crystal, symmetry, theory, result
TlNi3O6, #12, r2SCAN+U, O 2p electron count per atom (filled states) 4.9; VBM-referenced center of mass of the occupied O 2p partial DOS -3.60 eV
C4HCl2NO2, P21/c, r2SCAN+rVV10, N 2p electron count per atom (filled states) 3.9; VBM-referenced center of mass of the occupied N 2p partial DOS -5.77 eV; Cl 3p electron count per atom (filled states) 5.0; VBM-referenced center of mass of the occupied Cl 3p partial DOS -3.08 eV